First-principles data

LDA gives a freestanding sheet of Hf$_{2}$TiSe$_{4}$Te$_{2}$ (remark: doubtful) a density of electronic states g(E) within roughly 0.4 eV on either side of the Fermi level of 0.305 states/eV per atom. HSE06 gives VMo$_{4}$Si$_{10}$ (space group No. 139) a density of electronic states g(E) within roughly 0.4 eV on either side of the Fermi level of 0.154 states/eV per atom. HSE06 predicts that LaPdSi (space group P213) has a density of electronic states g(E) within roughly 0.4 eV on either side of the Fermi level of 0.417 states/eV per atom, an arithmetic mean of the Voigt and Reuss shear moduli of 28.39 GPa, an E$_{VRH}$ of 77.45 GPa, a C$_{11}$ of 119.1 GPa, a C$_{12}$ of 83.06 GPa and a C$_{44}$ of 38.49 GPa. PBEsol gives a neutral lanthanum-on-palladium antisite (LaPd) (site 3 of 4) in LaHf$_{2}$Pd$_{9}$ (space group No. 123) (24-atom supercell) a density of electronic states g(E) within roughly 0.4 eV on either side of the Fermi level of 0.397 states/eV per atom. vdW-DF3-opt1 gives a neutral missing niobium atom (VNb) (next to 1 C and 5 N) in Nb$_{3}$CN$_{2}$ (space group No. 36) (24-atom supercell) a density of electronic states g(E) within roughly 0.4 eV on either side of the Fermi level of 0.354 states/eV per atom. MS-PBEl gives Mg4RhNi (space group P4/mmm) a density of electronic states g(E) within roughly 0.4 eV on either side of the Fermi level of 0.401 states/eV per atom. PBEsol gives a neutral missing molybdenum atom (VMo) (site 2 of 3) in TaW$_{2}$Mo$_{3}$C$_{3}$ (space group No. 8) (27-atom supercell) a density of electronic states g(E) within roughly 0.4 eV on either side of the Fermi level of 0.434 states/eV per atom. HISS predicts that La$_{3}$Co$_{2}$Ge$_{4}$ (space group No. 12) has a density of electronic states g(E) within roughly 0.4 eV on either side of the Fermi level of 0.309 states/eV per atom. HSE06 gives a neutral rhodium-on-copper antisite (RhCu) in RhCu (space group No. 141) (32-atom supercell) a density of electronic states g(E) within roughly 0.4 eV on either side of the Fermi level of 0.643 states/eV per atom. LDA gives a lead-on-germanium substitution (PbGe) in Mn$_{3}$GeC (space group No. 166) (sublattice concentration 1/7) a density of electronic states g(E) within roughly 0.4 eV on either side of the Fermi level of 0.819 states/eV per atom, a spin polarization ratio near the Fermi energy of -32.50 %, a net spin magnetisation per cell of 67.84 μB and a largest local magnetic moment (spin contribution) of 3.445 μB. r2SCAN+SOC gives Nb$_{4}$BSi (space group No. 124) a density of electronic states g(E) within roughly 0.4 eV on either side of the Fermi level of 0.464 states/eV per atom. r2SCAN+rVV10 predicts that a zinc-on-cobalt substitution (ZnCo) (site 1 of 4) in Sc$_{3}$Co$_{8}$Sn (space group No. 156) (sublattice concentration 1/24) has a density of electronic states g(E) within roughly 0.4 eV on either side of the Fermi level of 0.818 states/eV per atom, a spin polarization ratio near the Fermi energy of -53.23 %, a net spin magnetisation per cell of 32.06 μB and a largest local magnetic moment (spin contribution) of 1.823 μB. PBEsol predicts that SnSi$_{5}$ (space group No. 156) has a density of electronic states g(E) within roughly 0.4 eV on either side of the Fermi level of 0.109 states/eV per atom. PBEsol predicts that a manganese-on-ruthenium substitution (MnRu) in RuSn$_{2}$ (space group No. 140) (sublattice concentration 1/8) has a density of electronic states g(E) within roughly 0.4 eV on either side of the Fermi level of 0.648 states/eV per atom, a spin polarization ratio near the Fermi energy of -10.19 %, a net spin magnetisation per cell of 3.399 μB and a largest local magnetic moment (spin contribution) of 3.094 μB. optB88-vdW gives HfZrCN (space group No. 156) a density of electronic states g(E) within roughly 0.4 eV on either side of the Fermi level of 0.252 states/eV per atom. vdW-DF2 predicts that V$_{2}$CuGa (space group No. 11) has a density of electronic states g(E) within roughly 0.4 eV on either side of the Fermi level of 0.808 states/eV per atom. BEEF-vdW predicts that a chlorine-on-boron substitution (ClB) (8-fold site) in CaW$_{2}$B$_{6}$ (space group No. 71) (sublattice concentration 1/18) has a density of electronic states g(E) within roughly 0.4 eV on either side of the Fermi level of 0.266 states/eV per atom. r2SCAN+rVV10 predicts that FeAlGe (space group P42/mmc) has a density of electronic states g(E) within roughly 0.4 eV on either side of the Fermi level of 0.601 states/eV per atom. HSE12 predicts that SnGe$_{5}$ (space group No. 164) has a density of electronic states g(E) within roughly 0.4 eV on either side of the Fermi level of 0.075 states/eV per atom. r2SCAN+D3(BJ) predicts that Y$_{2}$ScGaN (space group No. 123) has a density of electronic states g(E) within roughly 0.4 eV on either side of the Fermi level of 0.432 states/eV per atom. HSE06 predicts that a phosphorus-on-copper substitution (PCu) (site 2 of 2) in famatinite-type Cu$_{3}$AsSe$_{4}$ (sublattice concentration 1/12) has a density of electronic states g(E) within roughly 0.4 eV on either side of the Fermi level of 0.284 states/eV per atom. r2SCAN+SOC predicts that a tungsten-on-aluminum substitution (WAl) in A15 triniobium aluminide (sublattice concentration 1/8) has a density of electronic states g(E) within roughly 0.4 eV on either side of the Fermi level of 1.076 states/eV per atom. r²SCAN gives a neutral missing palladium atom (VPd) (site 5 of 5) in YTi$_{3}$Pd$_{12}$ (space group No. 123) (32-atom supercell) a density of electronic states g(E) within roughly 0.4 eV on either side of the Fermi level of 0.260 states/eV per atom. r2SCAN+rVV10 predicts that an iron-on-molybdenum substitution (FeMo) in Ta$_{2}$MoPd (space group No. 123) (sublattice concentration 1/8) has a density of electronic states g(E) within roughly 0.4 eV on either side of the Fermi level of 0.784 states/eV per atom, a spin polarization ratio near the Fermi energy of 1.05 %, a net spin magnetisation per cell of 1.857 μB and a largest local magnetic moment (spin contribution) of 2.253 μB. r2SCAN+SOC predicts that an indium-on-magnesium substitution (InMg) in MgMoRh$_{2}$ (space group No. 123) (sublattice concentration 1/8) has a density of electronic states g(E) within roughly 0.4 eV on either side of the Fermi level of 0.607 states/eV per atom. LDA predicts that a palladium-on-gold substitution (PdAu) (next to 3 Au) in Ba$_{2}$Au$_{3}$Ge (space group No. 25) (Pd doping level: 16.7%) has a density of electronic states g(E) within roughly 0.4 eV on either side of the Fermi level of 0.536 states/eV per atom. HSE06 predicts that a neutral missing tungsten atom (VW) (site 2 of 2) in W$_{2}$Rh$_{3}$Co$_{3}$ (space group No. 187) (24-atom supercell) has a density of electronic states g(E) within roughly 0.4 eV on either side of the Fermi level of 0.372 states/eV per atom, a spin polarization ratio near the Fermi energy of 0.43 %, a net spin magnetisation per cell of 14.24 μB and a largest local magnetic moment (spin contribution) of 2.061 μB. HSE06 gives fluorite-type AuIn$_{2}$ a density of electronic states g(E) within roughly 0.4 eV on either side of the Fermi level of 0.302 states/eV per atom. HSE06 gives a neutral missing aluminum atom (VAl) in MgIrCuAl (space group No. 216) (32-atom supercell) (remark: doubtful) a density of electronic states g(E) within roughly 0.4 eV on either side of the Fermi level of 0.230 states/eV per atom. PBEsol gives Ca$_{2}$Zn$_{3}$ (space group No. 127) a density of electronic states g(E) within roughly 0.4 eV on either side of the Fermi level of 0.722 states/eV per atom. r2SCAN+SOC predicts that a nitrogen-on-carbon substitution (NC) (next to 6 Zr) in HfZr$_{3}$Al$_{2}$C$_{2}$ (space group No. 156) (sublattice concentration 1/8) has a density of electronic states g(E) within roughly 0.4 eV on either side of the Fermi level of 0.323 states/eV per atom. vdW-DF predicts that Ta$_{3}$W$_{2}$N$_{5}$ (space group No. 187) has a density of electronic states g(E) within roughly 0.4 eV on either side of the Fermi level of 0.369 states/eV per atom.